DFT (r2SCAN) predicts that Sn on Ga's site at the As core of the 30° Shockley partial in GaAs (F-43m) (Burgers vector 1/6⟨112⟩, line along ⟨110⟩, glide plane (111), core structure: glide set, with its core atoms paired along the line, one defect per 16.0 Å of line) has a nearest-neighbor distance of Sn at the dislocation core, charge state -1 of 2.56 Å, a Loewdin partial charge of the tin atom at the dislocation core, for overall defect charge -1 of 0.49 e, a distance from the dislocation core center to the most stable site, q = -1 of 1.8 Å and an excess Voronoi cell volume in the defect-free core at its preferred segregation site (charge state -1) of -0.6 %.